{"formula": "wurtzite Al0.75Sc0.25N with Mg on 12.5% of the cation sites and compensating vacancies on 4.17% of the N sites", "case": "stress-free, one quasi-random Al30Sc12Mg6N46 cell", "xc": "HSE06", "remark": "not checked against measurements", "lattice parameter a [Å]": 3.273, "unit-cell parameter c [Å]": 5.001}